Calculated properties

Within DFT-r2SCAN, hexagonal CeCuAl(0001) surface (P-62m) (top layer Ce3Cu, then Cu2Al3) is found to have a work function of 3.0 eV.
Cd on Cu's site in stannite Cu2CdSnSe4 (I-42m) was studied in DFT-HSE06 (remark: further charges may be stable), where its (0/+) charge transition level above the VBM equals 0.61 eV and its (0/+) charge transition level below the CBM equals 0.00 eV.
Within r2SCAN+rVV10, a statistically disordered mixed crystal of Hf0.481Ti0.519Se2 (P-3m1) is found to have an E_f of -1.4 eV/atom.
rhombohedral YInSeS (R3m) was studied in r2SCAN+rVV10, where its vacuum level shift ΔE_vac across the layer equals 1.83 eV, its monolayer thickness between outermost atomic centers equals 4.91 Å, its layer strain upon isolation from the bulk equals 0.3 %, its center-to-center distance between adjacent layers in the bulk equals 7.70 Å and its shortest distance between atoms in adjacent layers equals 3.44 Å.
orthorhombic CaAgPO4(010) surface (Cmcm) (top layer a half-occupied layer of O, then Ag, from the bulk band edges) was studied in DFT-HSE06, where its E_vac − E_VBM equals 7.4 eV.
cubic Ga4SbAs3(100) surface (P-43m) (top layer a half-occupied layer of As, then 2 Ga, from the bulk band edges) was studied in r2SCAN+rVV10, where its E_vac − E_CBM equals 4.6 eV.
Within DFT-r2SCAN, a single Ge ↔ Li site swap in orthorhombic Li2Pr2Ge3 (Cmcm) (charge: 0) is found to have a formation energy of a pair of neighbouring anti-site defects of 0.94 eV.
A Si_Be center in tetragonal Be2GeSiAs4 (I-4) (site 2a at 0 0 0, in the growth that favours it most) was studied in r2SCAN with HSE06 band edges (remark: further charges may be stable), where its defect formation energy ΔH_D,q (q = +2, E_F = E_V) equals -0.04 eV, its defect formation energy ΔH_D,q (q = +1, E_F = E_V) equals 1.09 eV and its defect formation energy ΔH_D,q (q = 0, E_F = E_V) equals 2.31 eV.
Ca2IrZn (R3m) was studied in r2SCAN+rVV10, where its theoretical band gap equals 0.0 eV.
Within DFT-HSE06, a statistically disordered mixed crystal of Sc0.5Y0.5VO4 (I41/amd) is found to have an E_c(k ≈ (0, 0, 0.19)) − E_VBM of 4.45 eV.
The H_i-V_Zn associate in zinc-blende ZnS was studied in DFT-HSE06, where its metastable (-/0) charge transition level above the VBM equals 0.40 eV and its metastable (-/0) charge transition level below the CBM equals 2.98 eV.
A Tl_Pb center in monoclinic lead fluoride sulfate (C2/c) (in the growth that favours it most) was studied in r2SCAN with HSE06 band edges, where its ΔH_f (E_F = E_VBM + E_g/2) equals -0.76 eV.